{"formula": "Ga2PN", "sg": "P-4m2", "xc": "r2SCAN0", "theoretical Eg^dir [eV]": 2.196}
{"formula": "MgGeO2", "sg": "P4/nmm", "xc": "RPBE", "theoretical Eg^dir [eV]": 2.181}
{"formula": "SnGeO4", "sg": "Pmn21", "case": "+1.5% uniaxial strain along [100]", "xc": "revPBE+D3", "theoretical Eg^dir [eV]": 0.536}
{"formula": "ordered W0.25Mo0.75O3", "sg": "Pm", "case": "[100] axis strained uniaxially by +1.5%", "xc": "HSE06@PBE", "theoretical Eg^dir [eV]": 4.228}
{"formula": "ScF3", "sg": "Pm-3m", "xc": "HSE06", "theoretical Eg^dir [eV]": 9.191}
{"formula": "hafnium zirconium tin oxide (Hf2ZrSnO8)", "sg": "P1", "case": "+2.4% uniaxial deformation along [001], cell otherwise fixed", "xc": "HSE06@PBE", "theoretical Eg^dir [eV]": 5.279}
{"formula": "HgPbSeTe", "sg": "R3m", "xc": "WC", "remark": "doubtful: the gap is so narrow that the bands may be crossed or inverted", "theoretical Eg^dir [eV]": 0.238}
{"formula": "aluminum niobium oxide (AlNbO4)", "sg": "P-4m2", "xc": "GW (G0W0@PBE)", "theoretical Eg^dir [eV]": 3.473}
{"formula": "ordered Si0.5Ge0.5C", "sg": "P-6m2", "xc": "rev-vdW-DF2", "theoretical Eg^dir [eV]": 1.579}
{"formula": "GeCO4", "sg": "P2", "xc": "PBEsol", "theoretical Eg^dir [eV]": 3.842}
{"formula": "ordered Hf0.25Zr0.75S0.5Se1.5", "sg": "Pm", "case": "[010] axis strained uniaxially by +3%", "xc": "GFN1-xTB (tight binding)", "remark": "doubtful: it relaxed to a cell whose proportions differ from the given one's by over 8%", "theoretical Eg^dir [eV]": 0.081}
{"formula": "CsCl-type CsBr", "sg": "Pm-3m", "xc": "GW (G0W0@PBE)", "theoretical Eg^dir [eV]": 6.500, "lab value": "band gap 7.3 eV (CsCl type, mostly low-temperature values)"}